Computed values

- MoO2 [P42/mnm, tetragonal], constrained to the PbO2 lattice: r2SCAN lowest Γ-point phonon frequency excluding acoustic modes (imaginary reported as negative) -135.5 cm^-1
- NdRh3C [Pm-3m, cubic]: PBEsol lowest Γ-point phonon frequency excluding acoustic modes (imaginary reported as negative) 49.16 cm^-1
- rock-salt TiN [Fm-3m], +1.5% biaxial strain in the (001) plane: PET-MAD-S 1.6 (machine-learned potential) lowest Γ-point phonon frequency excluding acoustic modes (imaginary reported as negative) 494.0 cm^-1
- ScHf3Al12 [P4mm, tetragonal]: SevenNet-l3i5 (machine-learned potential) lowest Γ-point phonon frequency excluding acoustic modes (imaginary reported as negative) 38.64 cm^-1
- BaSrTi2O6 [R3m, rhombohedral], +1% (0001) biaxial strain: PBEsol lowest Γ-point phonon frequency excluding acoustic modes (imaginary reported as negative) 80.50 cm^-1, ε∞ (isotropic average) 6.092, long-wavelength refractive index n∞ averaged over polarisation directions 2.468, birefringence Δn (ne − no) -0.075 [measured: Ba0.5Sr0.5TiO3 (alloy, Pm-3m): electronic permittivity = 5.37 (298 K, square of refractive index, film deposited at 0% OMR, refractive index squared), refractive index = 2.37 (film, at 600 nm, 298 K)]
- FeIr2Sn3 [Cmmm]: MACE-MPA-0 (machine-learned potential) lowest Γ-point phonon frequency excluding acoustic modes (imaginary reported as negative) 29.52 cm^-1
- Mg2PdZn [P4/mmm, tetragonal]: PBEsol lowest Γ-point phonon frequency excluding acoustic modes (imaginary reported as negative) 98.44 cm^-1
- ZrSnO4 [Cmmm], -3% biaxial strain in the (010) plane: PBEsol lowest Γ-point phonon frequency excluding acoustic modes (imaginary reported as negative) 37.90 cm^-1
- RhCo2Ni [P3m1, trigonal]: PET-OMat-S (machine-learned potential) lowest Γ-point phonon frequency excluding acoustic modes (imaginary reported as negative) 105.2 cm^-1
- Al2NP [P-6m2, hexagonal]: optB88-vdW lowest Γ-point phonon frequency excluding acoustic modes (imaginary reported as negative) -269.4 cm^-1
- L12 LaPd3 [Pm-3m], -3% biaxial strain in the (001) plane: r2SCAN lowest Γ-point phonon frequency excluding acoustic modes (imaginary reported as negative) 90.38 cm^-1
- V2Se8I [I422, tetragonal]: PET-MAD-S 1.6 (machine-learned potential) lowest Γ-point phonon frequency excluding acoustic modes (imaginary reported as negative) 30.21 cm^-1